Simulation summary

G0W0@r2SCAN (with r2SCAN's spin-orbit coupling added) run on rhombohedral Ge4TeSe3 (R3m, no. 160) finished: calculated smallest direct gap from G0W0 with spin-orbit coupling = 0.36 eV, calculated G0W0+SOC direct–fundamental gap difference = 0.06 eV
r2SCAN meta-GGA run on FeCoP (Pnma), (001) surface finished: work function = 4.48 eV
r2SCAN meta-GGA run on trigonal LaCu3O6 (P-3m1, no. 164) finished: cell volume per atom = 12.8 Å3/atom
r2SCAN meta-GGA run on orthorhombic ZrIrB2 (Pnma, no. 62) finished: formation energy = -0.79 eV per atom
r2SCAN meta-GGA run on monoclinic Nb2InSn (Pm, no. 6) finished: formation energy = -0.11 eV per atom
r2SCAN+rVV10 run on triclinic SbTe3 (P1, no. 1) (remark: without spin-orbit coupling) finished: calculated bandgap = 0.18 eV
r2SCAN meta-GGA run on tetragonal FeNiPd2As2 (P-4m2, no. 115) finished: shear modulus = 29 GPa, modulus of elasticity in tension = 81 GPa
r2SCAN meta-GGA run on rhombohedral ErMo3 (R-3m, no. 166) (remark: 4f moments left out) finished: magnetic moment = 0.00 Bohr magnetons per atom
PBEsol+DMFT at 600 K with a fixed double counting, paramagnetic run on rhombohedral RbTiTe2 (R-3m, no. 166), double counting: fixed, bands: pbesol, kelvin: 600 finished: energy gap from paramagnetic DMFT = 0.0 eV, correlation-induced mass enhancement calculated with DMFT = 2.07, linear specific-heat coefficient γ (DMFT, per f.u.) = 34.0 mJ/(mol K²), largest long-time local moment (z component, paramagnetic DMFT) = 0.87 Bohr magnetons, highest DMFT-calculated instantaneous local moment along the quantization axis = 1.66 Bohr magnetons
r2SCAN meta-GGA run on monoclinic P3N5 (P2_1/c, no. 14) finished: formation energy = -0.37 eV per atom; vs measured: P3N5 (phase not stated): formation enthalpy = -71.4 kcal/mol (relative to white phosphorus)
r2SCAN meta-GGA run on monoclinic Li2Mn2GaTe5 (P2_1, no. 4) finished: cell volume per atom = 30.6 Å3/atom
r2SCAN meta-GGA run on rhombohedral AgIn6Ti16Se32 (R3m, no. 160) finished: crystal density = 5.20 g/cm³, energy above the convex hull of competing phases = 67 meV/atom, energy of cohesion = 4.26 eV per atom